First-principles data

Task: estimate the r2SCAN result for the (001) facet of Mo2W2V7 (space group C2/m, No. 12) (thickness t = 11.4 Å).
Answer: work function 4.15 eV

Q: What does SevenNet-l3i5 (machine-learned potential) give for the (101) facet of OsRb2Cl4Br2 (space group I4/mmm, No. 139) (thickness t = 11.6 Å)?
A: The surface energy is 0.04 J/m².

Task: estimate the PET-OMat-S (machine-learned potential) result for the (11-20) surface of TiVN (space group P3m1) (8.7 Å film).
Answer: surface energy 2.70 J/m²

Q: What does OFR2 give for TaC (space group P-62m, No. 189)?
A: The calculated band gap is 0.00 eV.

Q: What does PBEsol give for Sc2FeSi2 (space group C2/m)?
A: The density of states within about 0.4 eV of the Fermi level is 0.676 states/eV per atom.

Task: estimate the r²SCAN+SOC result for the (010) facet of Pb2Cs2STe2 (space group C2/m, No. 12) (thickness t = 5.2 Å) (remark: doubtful: it includes the strain energy of another functional's geometry).
Answer: surface energy 0.13 J/m²

Q: What does PET-MAD-S 1.6+D3(BJ) (machine-learned potential) give for the (110) facet of fluorite-type RaF2 (thickness t = 4.5 Å)?
A: The surface energy is 0.50 J/m².

Task: estimate the HISS result for Ta3NbC (space group P-1).
Answer: density of states within about 0.4 eV of the Fermi level 0.550 states/eV per atom

Q: What does HSEsol give for the (110) facet of perite (BiPbO2Cl) (thickness t = 15.3 Å)?
A: The electron affinity is 2.84 eV.

Q: What does TM give for GaSr2Te4 (space group P2_1/m, No. 11)?
A: The density of states within about 0.4 eV of the Fermi level is 0.081 states/eV per atom.

Task: estimate the r2SCAN result for NbTa7N4 (space group P3m1, No. 156).
Answer: density of states within about 0.4 eV of the Fermi level 0.416 states/eV per atom

Q: What does r²SCAN+SOC give for a phosphorus dopant on a nitrogen site (P_N) in InZr2N (space group P6_3/mmc, No. 194) (1/8 substitution)?
A: The density of states within about 0.4 eV of the Fermi level is 0.397 states/eV per atom.

Task: estimate the r²SCAN+SOC result for the (010) facet of TlThTe2Br (space group P2_1/m, No. 11) (thickness t = 8.9 Å).
Answer: surface energy 0.40 J/m²

Q: What does PBEsol give for SnZnMnO4 (space group Imma, No. 74)?
A: The lattice constant a is 5.979 Å, the lattice constant b is 6.302 Å and the lattice constant c is 8.867 Å.

Q: What does HSE06 give for a zirconium dopant on a hafnium site (Zr_Hf) in MoHfN (space group P4/nmm, No. 129) (25% Zr-doped)?
A: The density of states within about 0.4 eV of the Fermi level is 0.286 states/eV per atom.

Q: What does r2SCAN give for the (101) facet of PtFeTa4 (space group P4/mcc, No. 124) (thickness t = 7.9 Å)?
A: The density of states within about 0.2 eV of the Fermi level is 0.899 states/eV per atom.

Q: What does PBEsol give for neutral germanium on the cadmium site (Ge_Cd) in Cd2GeSe4 (space group I-42m, No. 121) (35-site supercell, all Δμ = 0 relative to the elemental phases)?
A: The formation energy is 1.48 eV.

Q: What does r2SCAN give for a neutral germanium vacancy (V_Ge) (site 2 of 2) in Sn5Ge2Si3 (space group Imm2, No. 44) (30-site supercell, all Δμ = 0 relative to the elemental phases)?
A: The formation energy is 2.05 eV.

Task: estimate the PET-OMat-S+D3(BJ) (machine-learned potential) result for a barium dopant on a lanthanum site (Ba_La) in PbLaO2Cl (space group P2_1/m, No. 11) (1/6 substitution).
Answer: substitution energy 2.86 eV

Q: What does HSE06 give for AlGa2As3 (space group Cc, No. 9)?
A: The calculated widest gap near the Fermi level is 1.752 eV and the calculated gap between filled and empty levels is 1.752 eV.

Q: What does LDA give for the (110) facet of CrMo4 (space group I4/m, No. 87) (thickness t = 14.6 Å) (remark: doubtful: it includes the strain energy of another functional's geometry)?
A: The surface energy is 3.54 J/m².

Task: estimate the PBEsol result for the (010) facet of NbGdO4 (space group C2/c, No. 15) (thickness t = 16.5 Å).
Answer: net magnetic moment 1.17 μB per atom

Task: estimate the HSE06 result for Pb2SnCd3As3Sb3 (space group Cm, No. 8).
Answer: formation energy -0.05 eV per atom

Q: What does r2SCAN give for the (010) surface of YS2 (space group C2/m) (8.5 Å film)?
A: The electron affinity is 3.01 eV.

Q: What does HSE06 give for a neutral germanium vacancy (V_Ge) in MnYGe (space group Pnma, No. 62) (24-site supercell, all Δμ = 0 relative to the elemental phases) (remark: doubtful: it includes the strain energy of another functional's geometry)?
A: The formation energy is 3.30 eV.

Task: estimate the HSE12s result for KRb2OCl (space group Cmcm, No. 63).
Answer: calculated band gap 2.47 eV

Q: What does HISS give for the (100) facet of Ag3AsS4 (space group Pmn2_1, No. 31) (thickness t = 7.7 Å)?
A: The ionization potential is 6.87 eV.

Task: estimate the PBEsol result for an indium dopant on a cobalt site (In_Co) in L21 Co2MnSi (12.5% In-doped).
Answer: density of states within about 0.4 eV of the Fermi level 0.471 states/eV per atom, spin polarisation near the Fermi level 4.23 %, net spin moment of the cell 20.03 μB and largest spin moment on one atom 3.033 μB

Q: What does HSE06 give for the (10-10) facet of MAX-phase GaTi2N (thickness t = 7.7 Å) (remark: doubtful: it includes the strain energy of another functional's geometry)?
A: The surface energy is 2.70 J/m².

Task: estimate the HISS result for the (010) facet of AlCuSeTe (space group Cc, No. 9) (thickness t = 8.2 Å).
Answer: ionization potential 6.11 eV

Q: What does r2SCAN give for a neutral palladium vacancy (V_Pd) (site 3 of 5) in AuPd14Sc (space group P4/mmm, No. 123) (32 atoms per supercell)?
A: The density of states within about 0.4 eV of the Fermi level is 1.284 states/eV per atom.

Q: What does PBEsol give for a neutral Ca vacancy (site 1 of 2) in CaZnGe (space group P-6m2) (36-atom cell) (remark: doubtful: the average over energy may be far from the value at the Fermi level itself, and can even change the other way)?
A: The density of states within about 0.4 eV of the Fermi level is 0.328 states/eV per atom.